Computed values

Formula; System; Functional; Remark; Result
4H-silicon carbide; Be atom occupying a C lattice site, 4H polytype, Be displaced from the quasi-cubic C site into a vacancy-interstitial-like configuration, q = +4, defect density 1e20 cm^-3, without phonon-carrier scattering; PBEsol (partly with r2SCAN force constants) + T-matrix and Boltzmann transport; "the same calculation in r2SCAN missed its lab check on dopants that give free carriers; the defect's scattering is probably a little low; from a small supercell, whose images affect the defect strongly"; "in-plane (⊥ c) lattice thermal conductivity at 300 K 182 W/(m K); c-axis lattice thermal conductivity κL at 300 K 165 W/(m K)"
cubic diamond (carbon); interstitial Si, charge q = 0, 2S = 2, n_def = 1×10²⁰ cm⁻³; HSE06 (partly with r2SCAN force constants) + T-matrix and Boltzmann transport; "the same calculation in r2SCAN missed its lab check; leaves out scattering by the defect's spin or reorientation; from a small supercell, whose images affect the defect strongly"; lattice thermal conductivity κL at 300 K with the defect modeled as a massless force-constant perturbation 712 W/(m K)